Simulation summary

At the r²SCAN+D4 level, RbNaAuSb (Ama2) (remark: doubtful) shows a static dielectric constant κ of 15.

At the PBEsol level, monoclinic O7Sb2Zn2 (C2/m) shows a static dielectric constant κ of 12.

At the PBEsol level, monoclinic Ca6S5Se (C2/m) shows a static dielectric constant κ of 12.

At the PBEsol level, monoclinic CsF5K2Rb2 (C2/m) (-1% uniaxial strain along [001]) shows a static dielectric constant κ of 8.

According to r²SCAN+D4, hexagonal BrCaNSr (P6_3mc) has a static dielectric constant κ of 13.

At the r²SCAN+D3(BJ) level, AlInN2 (P-4m2) shows a static dielectric constant κ of 10.

According to PBEsol, CuAsO4 (I-4) (remark: doubtful) has a static dielectric constant κ of 10.

At the r2SCAN level, wurtz-stannite copper zinc silicon sulfide (+1.5% biaxial strain in the (001) plane, other dimensions held) shows a static dielectric constant κ of 9.

According to r2SCAN, orthorhombic Ca5Se4Te (Immm) (at 1.5 GPa) has a static dielectric constant κ of 11.

At the PBEsol level, trigonal La2Rb2SSe3 (P3m1) shows a static dielectric constant κ of 12.

According to PBEsol, rhombohedral CaIO6RbSr (R3) (at 5 GPa) has a static dielectric constant κ of 9.

At the PBEsol level, triclinic Al2Be2NP5Si2 (P1) (-2.4% uniaxial strain along [100]) (remark: doubtful) shows a static dielectric constant κ of 13.

According to PBEsol, orthorhombic Al3AsP2 (C222) has a static dielectric constant κ of 11.

At the PBEsol level, tetragonal CdMg2O4Zn (P-4m2) (+1% uniaxial strain along [001], other dimensions held) (remark: doubtful) shows a static dielectric constant κ of 8.

According to r2SCAN, trigonal Al2InN3 (P3m1) (+2.25% biaxial strain in the (10-10) plane) (remark: doubtful) has a static dielectric constant κ of 10.

According to r2SCAN, triclinic BrI5InNaSr2 (P1) has a static dielectric constant κ of 9.

According to r²SCAN+D3(BJ), tetragonal CaS6Sr (P-4) has a static dielectric constant κ of 15.

According to PBEsol, cubic NbPbRh (F-43m) (remark: doubtful) has a static dielectric constant κ of 36.

At the r²SCAN+D3(BJ) level, cubic silver tetracyanoborate (P-43m) shows a static dielectric constant κ of 3.

At the r2SCAN level, monoclinic GeO6Zr2 (Cm) shows a static dielectric constant κ of 23.

At the PBEsol level, Li2Pb2S3 (C2/m) (remark: doubtful) shows a static dielectric constant κ of 38.

At the PBEsol level, cubic strontium hexafluorogermanate (Fm-3m) (+1.2% biaxial strain in the (111) plane) shows a static dielectric constant κ of 5.

At the PBEsol level, orthorhombic Ba3O7Sn2 (Cmmm) (+2% biaxial strain in the (001) plane) shows a static dielectric constant κ of 31.

According to PBEsol, monoclinic AgCuSc2Se4 (Cm) (at 3 GPa) (remark: doubtful) has a static dielectric constant κ of 21.

At the r²SCAN+D3(BJ) level, rhombohedral C2InO6Rb (R-3) shows a static dielectric constant κ of 7.

According to PBEsol, monoclinic Cd2Cs2Li2SeTe3 (C2) has a static dielectric constant κ of 11.

According to PBEsol, tetragonal FrNbS4Tl2 (I-42m) has a static dielectric constant κ of 15.

In experiments on MgWO4 (P2/c), the static permittivity is 18 (298 K, eps11 component, 5-500 kHz). At the PBEsol level, orthorhombic magnesium tungsten oxide (Cmcm) shows a static dielectric constant κ of 7.

At the PBEsol level, orthorhombic cesium peroxide (Cmce) (+0.75% uniaxial strain along [010]) shows a static dielectric constant κ of 9.

According to r2SCAN, monoclinic Rb2ScSe4Y (P2/m) (+1.2% uniaxial strain along [001]) has a static dielectric constant κ of 13.

At the PBEsol level, hexagonal Al2CN2O2 (P6_3/mmc) shows a static dielectric constant κ of 9.

At the PBEsol level, monoclinic AlGa3P2Sb2 (C2) (remark: doubtful) shows a static dielectric constant κ of 15.